{"compound": "amorphous ternary oxide containing indium and zinc in a mole ratio of 1 to 5", "system": "H on metal at an O vacancy holding two H (charge 0)", "method": "HSE06 on r2SCAN geometries", "remark": "such values missed their lab check, which had only other elements; a learned potential made the glass", "mean magnitude of the ²H quadrupolar coupling constant C_Q over 12 sites [MHz]": 0.062, "²H C_Q magnitude (min. of 12 sites) [MHz]": 0.043, "²H C_Q magnitude (max. of 12 sites) [MHz]": 0.093, "²H C_Q magnitude std. dev. (1σ, 12 sites) [MHz]": 0.016, "magnitude of the ²H quadrupole coupling constant C_Q (e²qQ/h), mean of 4 sites bonded to 1 In and 1 Zn [MHz]": 0.061, "²H quadrupole coupling constant magnitude C_Q averaged over the 4 sites where the ²H bonds to 2 Zn [MHz]": 0.062}
{"compound": "Ge(100)-(2×1) with 0.5 ML SH and 0.5 ML H, one of each per dimer, every SH on the same side of the dimer row", "system": "reaction S-H* + AlMe3 → S-AlMe2* + CH4 (first ligand exchange), 1.28 nm² cell", "method": "transition-state theory on RPBE//r2SCAN+rVV10", "remark": "r2SCAN+rVV10 missed its lab check on barriers", "log10 of the reaction rate per free site in s⁻¹ from the gas at 1 Torr and 100 °C": -8.7, "log10 of the reaction rate per free site in s⁻¹ from the gas at 1 Torr and 200 °C": -7.0, "log10 of the reaction rate per free site in s⁻¹ from the gas at 1 Torr and 300 °C": -5.9, "log10 of the reaction rate per free site in s⁻¹ from the gas at 1 Torr and 400 °C": -5.1}
{"compound": "Y-substituted wurtzite Al0.67Sc0.33N (16.7% cation-site substitution)", "system": "(0001) film at 0% biaxial strain, one quasi-random Al24Sc16Y8N48 cell, uniform polarization reversal through the layered hexagonal structure", "method": "r2SCAN+rVV10", "transition-state cell volume normalised by the number of cation sites [Å^3]": 23.29, "lattice parameter ratio c/a of the transition-state structure": 1.364, "calculated bandgap (at the transition state) [eV]": 1.35}
{"compound": "Si(100)-(2×1) saturated with coadsorbed NH2 and H (one of each per dimer, NH2 in a same-side arrangement along the row)", "system": "etch step (*Si)2(*SiH)Si(NH2) + HCl(g) → (*Si)2SiCl(NH2) + *SiH2 (HCl breaking the Si-Si dimer bond), 1.18 nm² cell", "method": "RPBE//r2SCAN+rVV10", "remark": "r2SCAN+rVV10 missed its lab check on barriers; a higher saddle may lie on the way", "ΔE_TS vs. isolated reactants [eV]": 1.11, "backward barrier [eV]": 1.36}
{"compound": "α-alumina", "space_group": "R-3c", "system": "Pd atom occupying an Al lattice site (Pd_Al), charge 0, spin 1/2, about C1 symmetry, nucleus: O with 3 Al at 1.83 to 1.97 Å and 1 Pd at 1.98 Å, 1.98 Å from the atom with the most spin", "method": "HSE06", "¹⁷O principal hyperfine coupling constant (smallest in magnitude) [MHz]": -9.74, "intermediate-magnitude principal value of the ¹⁷O hyperfine tensor [MHz]": -9.92, "largest-magnitude principal value of the ¹⁷O hyperfine tensor [MHz]": -20.3, "core spin-polarisation contribution to A_iso(¹⁷O) [MHz]": 1.99}
{"compound": "bare (110) surface of RuAl", "system": "ordered monolayer of the alkyne C10H18 (R-C≡CH → RCC* + ½ H2, R = octyl), 5.32 molecules per nm², 2 per cell", "method": "rev-vdW-DF2", "remark": "r2SCAN+rVV10's magnetism here may be an artefact", "number of gauche torsions along the tails, N_g [per cell]": 0, "avg. no. of bonds to substrate [per molecule]": 5, "mean d(C_mol–Ru_surf) [angstrom]": 2.10, "mean d(C_mol–Al_surf) [angstrom]": 2.20}
{"compound": "silicon carbide", "space_group": "P63mc", "system": "substitutional Ge on the Si site at the C core of the basal 90° Shockley partial dislocation, 4H polytype, Burgers vector 1/3⟨1-100⟩, line along ⟨11-20⟩, glide plane (0001), core structure: glide set, with the single-period reconstruction, one defect per 12.3 Å of line", "method": "r2SCAN", "nearest-neighbor distance of Ge in bulk, q = 0 [angstrom]": 1.95, "Lowdin charge of Ge, bulk defect in charge state 0 [e]": 0.89, "ΔV_rel (bulk, q = 0) [Å^3]": 3.0}
{"compound": "initially clean Au(111) after adsorption of 4.6 O atoms per nm²", "system": "0.87 nm² cell", "method": "r2SCAN+rVV10", "remark": "a rebuilt layer, which a real surface needn't reach", "mean Bader charge per added oxygen atom bonded to 3 Au [e]": -0.79, "mean bonded O-Au interatomic distance, added O attached to 3 Au [angstrom]": 2.081}
{"compound": "pristine monoclinic HfO2(-111)", "system": "C atom (in C4H10Ga; bonded to 2 H, C and Ga; one of 2 alike) of the adsorbed product of the step GaEt3 → GaEt2* + Et*, coverage 0.76 per nm²", "method": "PBEsol ΔSCF on r2SCAN+rVV10 geometries", "remark": "not checked against measurements; the product may have lower forms", "C 1s core-level shift vs. C bonded to 2 H, C and Ga in gas-phase GaEt3 [eV]": -0.49}
{"compound": "gaseous CuF(NH2)", "system": "name: amidofluorocopper", "method": "binary-encounter-Bethe (BEB) theory on G0W0 levels//ωB97X-D3(BJ)", "remark": "not checked against measurements", "total ionization cross section at an incident electron energy of 12 eV [Å²]": 0.0969, "total ionization cross section at an incident electron energy of 15 eV [Å²]": 0.689, "total ionization cross section at an incident electron energy of 20 eV [Å²]": 1.94, "total ionization cross section at an incident electron energy of 30 eV [Å²]": 3.90, "total ionization cross section at an incident electron energy of 50 eV [Å²]": 6.00, "total ionization cross section at an incident electron energy of 70 eV [Å²]": 6.87}
{"compound": "a Si dangling bond (backed by two O and one Si) near the interface of SiO2 on Si(110)", "system": "1.4 Å into the amorphous SiO2 from interface 1, total charge 0, reaction: Si-F + H2O → Si-OH + HF", "method": "r2SCAN + transition-state theory with a kT/h prefactor", "remark": "one path at one site in one model; a route with other bond changes is lower; the products have a lower arrangement; not checked against measurements", "log10 of the reverse-reaction rate per second with zero-point vibrational energy correction, 125 °C": 4.7, "log10 of the reverse-reaction rate per second with zero-point vibrational energy correction, 400 °C": 8.3}
{"compound": "amorphous ternary oxide containing indium and gallium in a mole ratio of 1 to 2", "system": "Ga atom (bonded to 4 O; to 5 O without the defect; 2.13 Å from the defect) at an O vacancy (charge +2; the missing O was bonded to 3 Ga; nearest metals Ga at 2.0 Å, Ga at 2.1 Å, Ga at 2.2 Å, In at 3.2 Å and Ga at 3.7 Å)", "method": "HSE06 on r2SCAN geometries", "remark": "such values missed their lab check; a learned potential made the glass; includes a lasting rearrangement of the glass", "quadrupole interaction constant C_Q of the ⁷¹Ga nucleus [MHz]": -20.1}
{"compound": "amorphous ternary oxide containing gallium and zinc in a mole ratio of 2 to 1", "system": "Zn atom (bonded to 4 O; 3.55 Å from the defect) at interstitial H (charge -1; as H on metal; nearest metals Zn at 1.6 Å, Ga at 1.9 Å, Ga at 2.9 Å, Ga at 2.9 Å and Ga at 3.0 Å)", "method": "r2SCAN", "remark": "not checked against measurements; a learned potential made the glass; usually not the lowest form at this charge; without the cell's charged background, about 0.2 eV higher per unit of positive charge; with the core hole its sign may differ", "initial-state chemical shift of the Zn 1s binding energy from its mean in the defect-free film [eV]": -0.52, "initial-state ΔBE(Zn 1s) vs. the same atom without the defect [eV]": 0.04}
{"compound": "third transition state in the aqueous cleavage of the Si-N bond of Si(SiH3)2(NH2)-NHSiH3 (a cluster model of silicon-rich nitride) by water (helped by H3PO4)", "system": "3 further explicit waters, etchant at 1 mol/L, associative path; at this point: Si-O forms", "method": "ωB97M-V/SMD//B3LYP-D4", "bond order (Wiberg) of the Si–N linkage to the departing fragment": 0.46, "intrinsic atomic orbital partial charge on the central silicon atom [e]": 0.96, "IAO atomic charge on the departing N atom [e]": -0.92, "bond order (Wiberg) of the nascent Si–O bond": 0.12}
{"compound": "HZO", "space_group": "Pc", "system": "Sr atom occupying a Hf lattice site neighboring interstitial H (Sr_Hf–H_i), an ordered alloy, in its lowest form at each charge", "method": "HSE06", "remark": "not checked against measurements", "(-1/-3) charge transition level above the VBM at -1.5% hydrostatic volume change [eV]": 4.094, "(-1/-3) charge transition level above the VBM at +1.5% hydrostatic volume change [eV]": 4.047, "thermodynamic transition level ε(-1/-3) relative to the valence band maximum under -2% biaxial strain in the (001) plane [eV]": 4.000, "thermodynamic transition level ε(-1/-3) relative to the valence band maximum under +2% biaxial strain in the (001) plane [eV]": 4.116, "(-1/-3) charge transition level above the VBM at -1% strain under uniaxial stress along [100] [eV]": 4.042, "(-1/-3) charge transition level above the VBM at +1% strain under uniaxial stress along [100] [eV]": 4.088}
{"compound": "an O vacancy near the interface of amorphous Al2O3 on monolayer MoS2", "system": "2.1 Å into the amorphous Al2O3 from interface 1, at a site bonded to 3 Al", "method": "HSE06+D3(BJ)", "remark": "one site in one model", "net spin magnetic moment in charge state 0 [Bohr magnetons]": 0.00, "closest Al–Al distance across the vacancy at charge 0 [angstrom]": 2.90}
{"compound": "amorphous ternary oxide containing gallium and zinc in a mole ratio of 1 to 5", "system": "Zn atom (neighbours O at 1.95, 1.97, 1.99 and 2.02 Å; nearest metal Zn at 2.90 Å; 2.44 Å from the defect) at interstitial H (charge +1; as a hydroxyl; nearest metals Zn at 2.4 Å, Zn at 2.6 Å, Zn at 3.1 Å, Ga at 3.1 Å and Zn at 3.1 Å)", "method": "LAK ΔSCF on r2SCAN geometries", "remark": "not checked against measurements; a learned potential made the glass; without the cell's charged background, about 0.2 eV higher per unit of positive charge", "Zn 2p core-level binding energy shift relative to the Zn average in the defect-free film [eV]": 0.28}
{"compound": "an adatom of Sc on free-standing monolayer 2H-MoSe2", "method": "r2SCAN+rVV10", "remark": "such values missed their lab check", "(2+/+) defect level above the top of the valence band [eV]": 0.06, "(2+/+) defect level below the bottom of the conduction band [eV]": 1.51, "vacuum-aligned ε(+2/+1) [eV]": -5.52}
{"compound": "MFM capacitor at V = 0 (film: Pca21 Hf0.5Zr0.5O2 (001), both electrodes: W (110))", "system": "8 cation planes thick, ordered alloy, bcc W strained to fit the film, single domain, polarization counted from cubic fluorite, with Si in place of all the outermost cations at its top interface", "method": "r2SCAN+rVV10", "remark": "not checked against measurements; an interface reacted; such voltages were far off in lab checks, mostly with the wrong sign", "built-in potential at zero displacement field (top minus bottom electron barrier) [V]": -0.15}
{"compound": "PtAl2", "space_group": "Fm-3m", "system": "P migration by the interstitial mechanism, at rest P takes a site of Pt and pushes that atom out, under 1 bar of P2, as if the solution stayed dilute and no compound formed", "method": "RPBE + harmonic transition-state theory on rescaled r2SCAN geometries and vibrations", "remark": "not checked against measurements; the lowest interstitial has a host atom off its site, which may take a high barrier to reach; in the undisturbed crystal it would dissolve less, bind to vacancies much more strongly and perhaps move faster; reaching this path from the most stable site may cost more; beyond the dilute limit, so only a formal value", "log₁₀ of the permeability Φ (atoms m⁻¹ s⁻¹) at 100 °C": -1.1, "log₁₀ of the permeability Φ (atoms m⁻¹ s⁻¹) at 400 °C": 7.5, "log₁₀ of the permeability Φ (atoms m⁻¹ s⁻¹) at 800 °C": 11.6}
{"compound": "Si0.5Ge0.5(100)-(2×1) surface, each dimer atom capped by one F", "system": "etch step (*Si)2SiF2 + F(g) → (*Si)SiF3 + *Si• (F• breaking the Si-Si back bond; once the site has reacted with 1 F2), at a site where one Si atom starts bonded to F at 1.59, F at 1.59, Si at 2.34, Si at 2.35 Å, 1.22 nm² cell", "method": "r2SCAN+rVV10", "remark": "this method missed its lab check on barriers; no saddle was found; one random arrangement of the alloy; semilocal DFT tends to lower or remove radicals' barriers", "energy barrier from the start of the reaction path [eV]": 0.00}
{"compound": "Al(CH3)2Cl adsorbed on Al-terminated D023-ZrAl3(110)", "method": "rev-vdW-DF2", "remark": "some starts fell apart, so it may be short-lived", "shortest bond from adsorbate Al to surface Al [angstrom]": 2.71, "nearest surface Zr distance from adsorbate Al [angstrom]": 2.90, "nearest surface Al distance from adsorbate C [angstrom]": 2.15, "nearest surface Al distance from adsorbate Cl [angstrom]": 2.38, "max. Al-C bond length (adsorbate) [angstrom]": 2.29, "d(Al–Cl) in the adsorbate [angstrom]": 2.40}
{"compound": "(CH3)3CNH2* → (CH3)3CNH* + H* on Mo(110) precovered with 8.0 Cl/nm²", "system": "1.12 nm² cell", "method": "harmonic transition-state theory on optB88-vdW//rev-vdW-DF2", "remark": "the same calculation in rev-vdW-DF2 missed its lab check on clean surfaces' barriers; the layer rearranges into a higher form than its reference, and a lower one may exist; may be too fast, as any rise to the separated fragments isn't counted", "log10(k_1/s⁻¹), forward step, T = 200 °C": 0.8, "log10(k_1/s⁻¹), forward step, T = 300 °C": 2.8, "log10(k_1/s⁻¹), forward step, T = 400 °C": 4.3, "log₁₀ of the reaction probability per gas-surface collision at 300 °C, without blocking by the layer": -11.2}
{"compound": "Ti5Si3", "space_group": "P63/mcm", "system": "F migration by the interstitial mechanism, at the highest saddle for diffusion in three dimensions, F next to 2 Si and 3 Ti", "method": "r2SCAN", "partial charge on fluorine from Bader analysis [e]": -0.98, "V_Bader(F) [Å^3]": 8.7}
{"compound": "wurtzite aluminum nitride", "system": "Tc atom occupying an Al lattice site (Tc_Al), charge -2, spin 2, about Cs symmetry, nucleus: Al with 4 N at 1.87 to 1.90 Å, 5.09 Å from the atom with the most spin, mean of 2 alike", "method": "HSE06", "remark": "the isotropic part lacks core polarization", "a_iso(²⁷Al) [MHz]": 3.95, "²⁷Al anisotropic hyperfine constant b (A∥ = a + 2b) [MHz]": 0.34}
{"compound": "interstitial H in amorphous In-Al-Zn-O with an In:Al:Zn atomic ratio of 3:1:2", "system": "Fermi level at the conduction band minimum, against ½H2", "method": "DD-PBE0", "remark": "a learned potential made the glass; not checked against measurements", "SD of E_form over sites (charge state +1) [eV]": 0.27, "site-to-site standard deviation of the defect formation energy (q = -1, hydride only for q = -1) [eV]": 0.25}
{"compound": "clean (100) surface of MgO", "system": "N atom (bonded to 2 C and Si, and to Mg of the surface) of intact adsorbed SiH3(NMe2), coverage 0.71 per nm²", "method": "r2SCAN+rVV10", "d_N-C [angstrom]": 1.46, "d_N-Si [angstrom]": 1.79, "N(adsorbate)-Mg(surface) bond distance [angstrom]": 2.43, "height relative to the topmost heavy atom of the surface before adsorption [angstrom]": 2.4}
{"compound": "the reaction Si3H8* → SiH3SiH2SiH2* + H* on Si-terminated C54-TiSi2(111) precovered with 15.4 F per nm²", "system": "1.36 nm² cell", "method": "harmonic transition-state theory on optB88-vdW//rev-vdW-DF2", "remark": "the same calculation in rev-vdW-DF2 missed its lab check on clean surfaces' barriers; the surface itself rearranges; the layer rearranges into a lower form than its reference; an adsorbed state may be short-lived; it may split as it lands; the layer has a lower arrangement that the search missed; counts from the reactant's rearranged layer; may include a further rebuilding of the surface", "log10(k_1/s⁻¹), forward step, T = 200 °C": -3.8, "log10(k_1/s⁻¹), forward step, T = 300 °C": -1.2, "log10(k_1/s⁻¹), forward step, T = 400 °C": 0.7}
{"compound": "clean GaP(001) (2×4) surface reconstructed with mixed dimers", "system": "reaction Si2H6(g) → SiH3* + SiH3* (dissociative adsorption; SiH3 goes to the Ga atom and SiH3 to the P atom) at the two atoms of one dimer (bare Ga and bare P), 2.36 nm² cell", "method": "RPBE//r2SCAN+rVV10", "remark": "not checked against measurements", "E_ads before reaction (negative = bound) [eV]": 0.19, "reaction energy from the separated reactants to the product, at the best site found [eV]": -0.65}
{"compound": "the first transition state in the aqueous oxidation of the Ge-Si bond of GeH3-SiH3 (a cluster model of SiGe) by H2O2 with F⁻", "system": "3 further explicit waters, etchant at 1 mol/L, its parts already together, multistep oxidation; at this point: Si-F forms", "method": "ωB97M-V/SMD//B3LYP-D4", "bond order (Wiberg) of the Ge–Si linkage to the departing fragment": 0.88, "intrinsic atomic orbital partial charge on the central germanium atom [e]": 0.09, "IAO atomic charge on the departing Si atom [e]": 0.59}
{"compound": "third intermediate along the aqueous HF2⁻ etching pathway of silicon nitride, modeled as Si-N bond cleavage in the SiF3-NHSiH3 cluster", "system": "4 further explicit waters, etchant at 1 mol/L, associative path; at this point: adduct", "method": "ωB97M-V/SMD//B3LYP-D4", "bond order (Wiberg) of the Si–N linkage to the departing fragment": 0.43, "intrinsic atomic orbital partial charge on the central silicon atom [e]": 1.98, "IAO atomic charge on the departing N atom [e]": -0.95, "Wiberg bond index of the newly formed Si–O bond": 0.45}
{"compound": "cubic indium oxide", "system": "Ga atom occupying an In lattice site neighboring a Zn atom occupying an In lattice site (Ga_In–Zn_In), charge 0, spin 1/2, on the In site with 6 O at a mean 2.18 Å and the In site with 6 O at a mean 2.19 Å, about C1 symmetry", "method": "DD-PBE0 on HSE06 geometries", "remark": "a lower, rearranged state exists", "total spin population on the Ga atoms [electrons]": -0.01, "total spin population on the In atoms [electrons]": -0.02, "total spin population on the O atoms [electrons]": 1.02, "total spin population on the Zn atoms [electrons]": 0.00}